{"compound": "FeSrO2Cl", "space_group": "C2/m", "method": "r2SCAN+U", "electron effective mass [electron masses]": 33.00}
{"compound": "C10H12N2O11S2U", "space_group": "P-1", "method": "r2SCAN+rVV10", "mean Bader charge (N) [e]": -1.37, "mean Bader charge (H) [e]": 0.30, "mean Bader charge (U) [e]": 3.12, "mean Bader charge (C) [e]": 0.21, "mean Bader charge (O) [e]": -1.30, "mean Bader charge (S) [e]": 4.07}
{"compound": "SnMg2Ba2Si", "space_group": "P4mm", "method": "r²SCAN", "volume [Å³ per atom]": 30.8}
{"compound": "MgHf2Ru5B2", "space_group": "P4/mbm", "method": "r²SCAN", "quadrupole coupling size (Hf) [MHz]": 698, "highest NQR line (Hf) [MHz]": 145, "field gradient Vzz (B) [×10²¹ V/m²]": 0.25, "field gradient's asymmetry (B)": 0.25, "quadrupole coupling size (B) [MHz]": 0.249, "highest NQR line (B) [MHz]": 0.126}
{"compound": "Ag5PdY6", "space_group": "Cmmm", "method": "r²SCAN", "states at the Fermi level per eV per atom of its element (Y 4d)": 0.76, "states at the Fermi level per eV per atom of its element (Pd 4d)": 0.16, "states at the Fermi level per eV per atom of its element (Ag 4d)": 0.059}
{"compound": "InNiCoZr", "space_group": "F-43m", "method": "r²SCAN", "states at the Fermi level [per eV per atom]": 0.21}
{"compound": "SrMg3Zn2", "space_group": "P6/mmm", "method": "r²SCAN", "shear modulus [GPa]": 23.8, "Young's modulus [GPa]": 59.6, "Poisson ratio": 0.25, "density [g/cm³]": 3.42, "hydrostatic bulk modulus [GPa]": 39.9, "universal anisotropy index": 0.34}
{"compound": "Eu2O2CN2", "space_group": "P-3m1", "method": "r²SCAN", "mean Bader basin volume (Eu) [Å³]": 15.7, "mean Bader basin volume (C) [Å³]": 7.9, "mean Bader basin volume (O) [Å³]": 13.9, "mean Bader basin volume (N) [Å³]": 18.1}